DFT results

compound & symmetry & case & method & result \\
\hline
Hf2TaNbSi2 & Immm & - & DFT-r2SCAN & DOS within ~0.4 eV of EF 0.450 states/eV per atom; maximum phonon frequency at Γ (simulation cell) 371.6 cm-1 \\
TiCu & Pmmm & same cell size and shape as TiIr & DFT-HSE06 & DOS within ~0.4 eV of EF 0.541 states/eV per atom; spin polarization ratio near the Fermi energy 0.43 %; maximum atom-resolved spin moment 0.940 Bohr magnetons \\